Calculations on an O vacancy with 2 N in place of 2 O beside it near the interface of HfO2 on Si(001) (0.3 Å into the amorphous HfO2 from interface 1, the upper (001) face of Si against HfO2) with r²SCAN (remark: one site in one model; one charge is only metastable; the defect moves or rebonds away from this site; includes a wider rearrangement of the stack; its rebonding leaves an atom further out short of a bond; the same calculation in HSE06 missed its lab check) yield a transition level above valence band of Si (0/-1) of 2.65 eV and a transition level above valence band of Si (0/-2) of 1.67 eV.
Calculations on interstitial H near the SiO₂/Si(111) interface (0.1 Å into the amorphous SiO2 from interface 1, bonded to 2 Si at charge +1, bonded to 1 Si at charge -1) with TASK (remark: one site in one model; a metastable level in HSE06; its rebonding leaves an atom further out short of a bond; the same calculation in HSE06 missed its lab check) yield a transition level above valence band of Si (0/-1) of 0.32 eV.
Calculations on an O vacancy near the interface of HfO₂/SiO₂ on the (001) surface of Si (0.8 Å into the amorphous SiO2 from interface 3, the second interface of SiO2 with HfO2, at a site bonded to 2 Hf + 1 Si) with HSE06 (remark: one site in one model; one charge is only metastable; the defect moves or rebonds away from this site; not converged with the cell's size; this method missed its lab check) yield a transition level above valence band of Si (+1/0) of -0.78 eV, a transition level below conduction band of Si (+1/0) of 1.91 eV, a transition level above valence band of amorphous HfO2 (+1/0) of 2.44 eV, a transition level below conduction band of amorphous HfO2 (+1/0) of 3.12 eV, a transition level above valence band of amorphous SiO2 (+1/0) of 3.07 eV and a transition level below conduction band of amorphous SiO2 (+1/0) of 4.41 eV.
Calculations on a near-interfacial V_Si center in a Si₃N₄-on-Si(001) stack (9.3 Å into the Si from interface 1, at a site bonded to 4 Si) with HSE06 (remark: one site in one model; a nearby site is lower; a lower state of another sort isn't counted; this method missed its lab check) yield a transition level above valence band of Si (+1/0) of 0.26 eV, a transition level below conduction band of Si (+1/0) of 0.86 eV, a transition level above valence band of amorphous Si3N4 (+1/0) of 1.84 eV and a transition level below conduction band of amorphous Si3N4 (+1/0) of 2.61 eV.